Computed values

1. hydroxylated α-cristobalite SiO2(101) (single silanols, 4.9 OH/nm²), band of the Si-O stretch of OH bonded to Hf and Si (one mode per cell) at the reacting site after the step O-HfCl3* + tBuOH → O-HfCl2(OtBu)* + HCl (earlier: HfCl4 binds at O-H and loses Cl as HCl), in-plane cell area of 1.6 nm²: PBEsol (remark: such values missed their lab check in r2SCAN+rVV10; the product may have lower forms) harmonic frequency 813 1/cm